crystal & space group & system & method & remark & result \\
\hline
ordered Hg0.5Zn0.5Te & Pna2_1 & (010)-oriented surface, 8.9 Å film & r²SCAN & - & surface formation energy 0.18 J/m^2 \\
Ni3Si4 & R-3m & Ge incorporated on the Si sublattice (6-fold site), 1 in 16 & DFT-LDA & - & near-Fermi-level density of states (DOS, window half-width ≈ 0.4 eV) 0.317 states/eV per atom \\
2H-WSe2 & P63/mmc & Fe substituting for W, 1 in 8 & r²SCAN & doubtful: it includes the strain energy of another functional's geometry & energy of substitution 2.27 eV \\
Ti2MoNi & P4/mmm & - & DFT-LDA & doubtful & mean Fermi speed 2.788 10⁵ m/s \\
1T-platinum(IV) selenide & P-3m1 & Sc incorporated on the Pt sublattice, 1 in 9 & MS1 & doubtful: it includes the strain energy of another functional's geometry & energy of substitution -2.71 eV \\
InGeTe2 & R-3m & (11-20)-oriented surface, 8.5 Å film & MS-PBEl & - & E_vac − EF 4.38 eV \\
USb2O6 & C2/m & free-standing 2D crystal, 2 layers & HSE06+D3(BJ) & - & E_vac − E_VBM 6.51 eV \\
Co2AgCu3 & P3m1 & Ni substituting for Cu (next to 3 Ag and 9 Cu), 8.33% Ni & HSE & doubtful: the cells may be in different spin or electronic states, so their differences needn't come from the stated change & near-Fermi-level density of states (DOS, window half-width ≈ 0.4 eV) 0.281 states/eV per atom; spin polarization P close to the Fermi level -19.65 %; total magnetic moment per cell 15.67 Bohr magnetons; largest local magnetic moment (spin contribution) 2.146 Bohr magnetons \\
ScRu2Ga2 & P4/mbm & Sn incorporated on the Ga sublattice, 1 in 12 & r²SCAN+D3(BJ)-ATM & - & energy of substitution 0.97 eV \\
Ru3Pt2NiAl2 & P4/mmm & - & GGA-PBEsol & - & near-Fermi-level density of states (DOS, window half-width ≈ 0.4 eV) 0.901 states/eV per atom \\
La6AgGa & I4/mmm & (100) surface, 10.6 Å film & HSEsol & doubtful: it includes the strain energy of another functional's geometry & surface formation energy 0.76 J/m^2 \\
Sc3Ir2Zn & P4/mmm & (101) surface, 12.1 Å film & HSE & - & theoretical energy band gap 0.00 eV \\